rhombohedral GaInO4Zn (R3m), neutral antisite Ga on the Zn sublattice (Ga_Zn), 28 atoms per supercell, pure elements as reference
functional: PBE
remark: doubtful: it includes the strain energy of another functional's geometry
E_form: -0.03 eV